formula, symmetry, system, functional, remark, result
an uncharged 180° domain wall in an SnS-type monolayer of GeSe, -, "started on a row with an upper metal, two walls per 10 cells", DFT (PBEsol), "not checked against measurements; the walls overlap; the wall may be at a saddle, and functionals differ widely", σDW (negative if stripe domains are more stable) 31.00 meV/Å; maximum polar displacement within a domain as a fraction of the single-domain value 0.85
benzaldehyde adsorbed on bare β-Mo2N(001), -, "not dissociated, surface concentration 0.69E14 cm-2", r2SCAN+rVV10, "the surface is metastable, as it has a lower form", closest bonding distance of adsorbate C to surface Mo 2.21 Å; closest bonding distance of adsorbate O to surface Mo 2.24 Å; largest Δr(C–O) upon adsorption 0.145 Å; maximum change in C–C bond length upon adsorption 0.090 Å; largest Δr(C–H) upon adsorption -0.019 Å
bare Si(100)-p(2×2) buckled-dimer surface, -, "etch step (*Si)2(*SiBr)SiBr → the surface without it + SiBr2(g) (SiBr2 leaving, with its neighbour's Br; once the site has reacted with 1 Br2), 1.18 nm² slab cell", rev-vdW-DF2//r2SCAN+rVV10, not checked against measurements; for the first to leave a perfect terrace; it's only for a move to another site, "energy of reaction to the adsorbed products, desorption energy not included 2.46 eV"
c-In2O3, -, "titanium–oxygen complex (Ti_In–O_i), ground-state structure at each charge state q", r2SCAN meta-GGA, not checked against measurements, "P_min (q = -1, EF at VBM), lowest principal value of the elastic dipole tensor Pij (P > 0 for expansion) -1.9 eV; elastic dipole tensor, middle principal component, q = -1, EF at VBM, positive if the defect expands the lattice 3.3 eV; maximum eigenvalue of the elastic dipole tensor Pij for q = -1 and EF = E_VBM (positive = expansive) 7.1 eV"
α-quartz SiO2, P3221, "interstitial H next to interstitial O, charge 0, spin 1/2, about C1 symmetry, nucleus: Si with 4 O at 1.60 to 1.64 Å, 2.68 Å from the atom with the most spin", HSE06 hybrid DFT, the isotropic part lacks core polarization, smallest-magnitude principal value of the ²⁹Si hyperfine tensor 4.39 MHz; middle principal silicon-29 HFC value by magnitude 6.52 MHz; ²⁹Si A-tensor eigenvalue of greatest magnitude 6.89 MHz
ZnS, P63mc, "slip by 1/3[-12-10] on the (10-10) plane, slip between atomic layers separated by 2.20 Å", r2SCAN meta-GGA, -, magnitude of the slip vector 3.807 Å
HfS2 bilayer with antiparallel layers shifting laterally from AbC AcB to AbC BaC stacking order, -, "2 GPa out-of-plane compression, bottom-to-top site notation, anions capitalized", optB86b-vdW, not checked against measurements; sensitive to the choice of valence shells, shear domain wall energy γDW from the Frenkel-Kontorova model 0.910 eV/nm; tensile domain wall energy (Frenkel-Kontorova model) 1.416 eV/nm; width of a tensile domain wall in the Frenkel–Kontorova model 5.38 nm
CH3C(O)2CHC(CH3)O* dissociation to acac* and O* on Rh(211), -, acac: acetylacetonate, harmonic transition-state theory on optB88-vdW//rev-vdW-DF2, the same calculation in rev-vdW-DF2 missed its lab check on barriers, "log10 kf(200 °C) in s⁻¹ 9.6; log10 kf(300 °C) in s⁻¹ 10.2; log10 kf(400 °C) in s⁻¹ 10.7; log10 of the reverse rate constant in s⁻¹ at 300 °C, per site at unit coverages 0.4"
InGaZnO4, P2/m, "phosphorus incorporated on the oxygen sublattice, cations ordered, O site, first shell of 3 In + 1 Zn with mean distance 2.12 Å, m_tot = 0 μB at q = +7 and 1 μB at q = +6, metastable (not lowest-energy) state at q = +7", r2SCAN meta-GGA, it has rearranged away from the named sites; one charge is never the lowest (negative U); an unsure charge correction; one charge would lose its carrier to a band; such values missed their lab check, "reorganisation energy λ for q = +7, starting at the q = +6 equilibrium geometry 1.13 eV"
β-Ga2O3 (C2/m) with Ge on 8.33% of the Ga sites (3.2×10²¹ cm⁻³), -, "periodic array of neutral dopants, site beside 4 O, at the undoped r2SCAN lattice, site symmetry m, no spin-orbit coupling", LAK on r2SCAN geometries, "not checked against measurements; another form is close in energy, and other methods may prefer it", εF − εc for the undoped host with a jellium background at matched electron concentration 1.889 eV
gaseous tungsten hexafluoride (WF6), -, "W atom (bonded to 6 F), free gas-phase molecule", PBEsol ΔSCF on r2SCAN+rVV10 geometries, "its lab check passed, but lacked some of these elements; its calibration, in a metal, may not carry over; functionals disagree widely; less sure for a transition metal in a compound", "EB(W 4f7/2) (E_vac = 0, calibrated to one experimental line) 45.18 eV"
"loss of one Cl atom from adsorbed MoCl2 to the Mo(110) surface, leaving MoCl* and Cl*", -, -, r2SCAN+rVV10//rev-vdW-DF2, this method puts whole depositions too far uphill, reaction energy with each species adsorbed separately -0.01 eV
two-atom system of uncharged Kr and Ir in free space, -, "lowest-energy electronic solution found, vs. two non-interacting atoms", scalar-relativistic Hartree-Fock, not checked against measurements, interatomic potential energy U(r) at r = 0.8 Å 595.6 eV; interatomic potential energy U(r) at r = 0.9 Å 369.3 eV; interatomic potential energy U(r) at r = 1 Å 232.3 eV
ZrO2 glass, -, "reaction Zr-O + HCl → Zr-Cl + H-O of one molecule with one Zr-O bond, for one 2 Å Zr–O bond chosen for its low-energy transition state, attacked Zr coordinated by 6 O, leaving O by 2 Zr, Zr–O–Zr angle 146°", rev-vdW-DF2 on r2SCAN+rVV10 geometries, not checked against measurements; a learned potential made the glass; other bonds change too; the search is unsure in glasses with a metal, energy of the molecular precursor state relative to the gas-phase molecule plus the empty glass 0.90 eV
monoclinic (P21/c) HfO2 with Sc on 18.8% of the cation sites and compensating vacancies on 4.69% of the O sites, -, "stress-free, one quasi-random Hf26Sc6O61 cell", r2SCAN meta-GGA, not checked against measurements; the polar phase is strongly distorted; a more distorted form of the stress-free polar phase is lower, relative energy with respect to the ferroelectric Pca2_1 phase -62.0 meV per formula unit
"wurtzite AlN with La on 16.7% of the cation sites, with the dopants filling adjacent basal planes in turn", -, "stress-free, Al40La8N48 cell", r2SCAN meta-GGA, -, "open-circuit LA velocity along c, vL^D 8.38 km/s"
reaction CH3* + O* → CH2* + OH* on the Ru(10-15) surface, -, -, rev-vdW-DF2, this method missed its lab check, energy barrier measured from the isolated adsorbed reactants 1.43 eV
the gas-phase ion-pair formation e⁻ + SeMe(NHMe) → Se(NHMe)⁺ + CH3⁻ + e⁻, -, -, r2SCAN-D4//ωB97X-D3(BJ), not checked against measurements, "Eth (thermochemical, 0 K) 10.30 eV"
one Au atom on free-standing pristine monolayer 1T-ZrS2, -, -, HSE06+rVV10 on r2SCAN+rVV10 geometries, not checked against measurements, barrier to cross the sheet from its landing position 2.08 eV
clean Si(001)-(2×1) with one subsurface Sb atom just below the reaction site, -, "reaction SiH4(g) → SiH3* + H* (dissociative adsorption) at the two atoms of one dimer (bare Si and bare Si), in-plane supercell area 2.36 nm²", r2SCAN+rVV10, -, "ZPE contribution to the adsorption energy of the precursor state before reaction 0.04 eV; zero-point vibrational contribution to the energy of reaction, with the separated reactants as the zero of energy and the product as the final state 0.06 eV"
Σ89 (850)[001] symmetric tilt grain boundary in fcc Al, -, -, DFT (PBEsol), not checked against measurements, work of separation per unit area 1.86 J/m^2
(-212) twin plane in monoclinic HfO2, -, -, r2SCAN meta-GGA, may depend on the cell's size, distance from the center of the largest interstitial hole to the nearest nucleus 2.26 Å
interstitial hydrogen in amorphous indium gallium zinc oxide (In:Ga:Zn = 1:1:4), -, "one H–Ga bond (1.59 Å) and one H–In bond (2.21 Å), first O neighbour of H at 2.54 Å, defect in the -1 charge state", r2SCAN meta-GGA, a learned potential made the glass; this method's wavenumbers just missed their lab check, ω_max of H (harmonic) 1802 cm⁻¹; QB(H) -0.45 e
formation of SiCl* and Me-amd* from SiClN(C(CH3)(NCH3))(CH3)* on the Si-terminated (011) facet of RhSi in the MnP structure (indexed with b < a < c), -, "Me-amd: N,N'-dimethylacetamidinate", rev-vdW-DF2, not checked against measurements, reaction energy with each species adsorbed separately 0.44 eV